Calculated properties

At the r2SCAN meta-GGA level, an In atom (bonded to 5 O; 3.84 Å from the defect) at interstitial H (charge +1; as a hydroxyl; nearest metals In at 2.3 Å, Ga at 2.4 Å, Ga at 2.7 Å, In at 3.0 Å and In at 3.2 Å) in amorphous In-Ga-O with In:Ga = 2:1 (remark: not checked against measurements; a learned potential made the glass; without the cell's charged background, about 0.2 eV higher per unit of positive charge; with the core hole its sign may differ) shows a ΔE_B(In 1s, initial state) with respect to the pristine-film In average of 0.30 eV and a defect-induced initial-state shift in the In 1s binding energy of the same atom of 0.22 eV. According to r2SCAN on HSE06 geometries, Mg on B's site next to interstitial H in h-BN (space group P63/mmc) (at the measured lattice, charge +1, spin 1/2, about C1 symmetry) has a N↑ − N↓ summed over all B atoms of 0.01 electrons, a N↑ − N↓ summed over all H atoms of 0.01 electrons, a N↑ − N↓ summed over all Mg atoms of 0.00 electrons and a N↑ − N↓ summed over all N atoms of 0.98 electrons. According to PBEsol on HSE06 geometries, Ag on Hf's site in HfZrO4 (space group Pc) (polar orthorhombic phase, Hf and Zr in alternate (001) planes, charge 0, spin 1/2, about C1 symmetry, nucleus: Zr with 7 O at 2.02 to 2.27 Å, 2.1 Å from the atom with the most spin) (remark: not checked against measurements; the sign means little, as η is near 1) has a quadrupolar coupling constant of ⁹¹Zr of -29.8 MHz. According to HISS, a near-interface O vacancy with incorporated H in the HfO2/Si(001) stack (6.5 Å from the upper (001) face of Si, interface 1, into amorphous HfO2) (remark: one site in one model; a lower structure may be missing; the passivant doesn't stay bonded at the defect; an unsure charge correction; its depth differs with its charge; not checked against measurements) has a H detachment energy to a free atom (electron chemical potential at the Si valence band top, positive if bound) of 2.83 eV. According to PBEsol at r2SCAN's lattice, Al on La's site next to a vacancy of La in hexagonal La2O3 (space group P-3m1) (charge -3, C1 but nearly Cs symmetry, local vibrational mode: the highest of 4) (remark: its lab check passed, but had no case like this) has a harmonic vibrational wavenumber of 669 cm^-1. At the harmonic transition-state theory on rev-vdW-DF2 level, the reaction Rh(cod)(Cp)* → Rh(cod)* + (Cp)* on Rh(211) precovered with 7.3 CO per nm² (1.78 nm² cell, cod: 1,5-cyclooctadiene) (remark: this method missed its lab check on clean surfaces' barriers; an adsorbate's ring lies on the surface, and has nearly left its metal; may be too fast, as any rise to the separated fragments isn't counted) shows a log10 of the forward rate constant in s⁻¹ at 200 °C of 10.5, a log10 of the forward rate constant in s⁻¹ at 300 °C of 10.8 and a log10 of the forward rate constant in s⁻¹ at 400 °C of 11.0. At the DD-RSH-CAM level, a Pd substitutional on Al (PdAl) in CuAu-I Ga0.5Al0.5As (alloy with an ordered atomic arrangement) shows a shortest Pd–As separation, defect charge +1 of 2.40 Å, a displacement of Pd from the lattice site in charge state +1 of 0.22 Å, a shortest Pd–As separation, defect charge -1 of 2.44 Å, a displacement of Pd from the lattice site in charge state -1 of 0.14 Å, a shortest Pd–As separation, defect charge -2 of 2.43 Å and a displacement of Pd from the lattice site in charge state -2 of 0.05 Å. According to r2SCAN+rVV10, the etch step (*C)SiH3 + *Si-H → *C-*Si + SiH4(g), where the two that stay were already bonded before the step (SiH4 leaving, with a neighbour's H; once the site has reacted with 2 H2) on H-terminated 4H-SiC(0001) (one H per surface Si atom) (supercell cross-section 0.98 nm²) (remark: may include the relief of strain in an etched pit; on the hexagonally stacked one of this polytype's two terraces) has a zero-point energy change of reaction, to the separated products of -0.14 eV.